{"formula": "RaThP2", "sg": "R-3m", "xc": "r²SCAN+rVV10", "electron effective mass [m_e]": 0.30}
{"formula": "KNaPb2As2", "sg": "P3m1", "xc": "r²SCAN+rVV10", "electron effective mass [m_e]": 0.27}
{"formula": "CdAs2", "sg": "P41212", "xc": "r²SCAN+rVV10", "electron effective mass [m_e]": 0.16, "expt.": "CdAs2 (I4122): electron mass = 0.2 m_e"}
{"formula": "Bi2Te2S", "sg": "R3m", "xc": "r²SCAN+rVV10", "electron effective mass [m_e]": 0.25}
{"formula": "Bi2MnFeO6", "sg": "P1", "xc": "r²SCAN+U", "electron effective mass [m_e]": 2.60}
{"formula": "AgGa(SeO3)2", "sg": "Pnma", "xc": "DFT (r2SCAN)", "electron effective mass [m_e]": 0.74}
{"formula": "CrPa(PO4)2", "sg": "C2/m", "xc": "r²SCAN+U", "electron effective mass [m_e]": 45.00}
{"formula": "K3NaCr2Br9", "sg": "P-3m1", "xc": "r²SCAN+U+rVV10", "electron effective mass [m_e]": 0.59}